r²SCAN gives Pt at the Σ17 (530)[001] symmetric tilt grain boundary in bcc Mo (one solute atom per 0.87 nm²) (remark: not checked against measurements) an energy change on moving the solute from a substitutional site in bulk Mo to its most stable site on either fracture surface of -1.77 eV.
r²SCAN gives Au at the coincidence interface of Mo(110) with Ru(0001) (one solute atom per 1.05 nm², matched at 15:16 surface cells, rotated by 24.7°, Ru strained by 3% and 0.9%) (remark: not checked against measurements; an idealized interface, with no sites tried inside the Ru) an E_seg^FS (solute on the Ru fracture surface vs. substitutional in bulk Mo, negative if bound) of -1.40 eV.